Calculated properties

Lu2Si2O7 (Fd-3m) by optB88-vdW (remark: doubtful: it includes the strain energy of another functional's geometry) => formation energy -3.38 eV/atom
Pt3Si3Ti2Zr (P3m1) by DFT-LDA (remark: doubtful: it includes the strain energy of another functional's geometry) => formation energy -1.00 eV/atom
Ga2Rh2Sn (P-3m1) by r²SCAN+SOC => formation energy -0.47 eV/atom
Al4Cu2Rh (R-3m) by r2SCAN meta-GGA => formation energy -0.48 eV/atom